DFT results

Task: estimate the HISS result for a near-interface O vacancy with added NH, for a-HfO₂ on a-InGaZn₄O₇ (0.2 angstroms inside the HfO₂ (amorphous) from interface 1) (remark: one site in one model; a metastable level in HSE06; the glass itself may hold the carrier; the passivant doesn't stay bonded at the defect; includes a wider rearrangement of the stack; the same calculation in HSE06 missed its lab check).
Answer: transition level above valence band of amorphous InGaZn4O7 (+3/+2) 2.90 eV and transition level above valence band of amorphous InGaZn4O7 (+2/+1) 3.35 eV

Q: What does TASK give for a near-interface O vacancy with added NH, for a-Al₂O₃ on a-InGaZn₄O₇ (0.1 angstroms inside the Al₂O₃ (amorphous) from interface 1) (remark: one site in one model; a metastable level in HSE06; the passivant doesn't stay bonded at the defect; the same calculation in HSE06 missed its lab check)?
A: The transition level above valence band of amorphous InGaZn4O7 (+1/0) is 0.13 eV.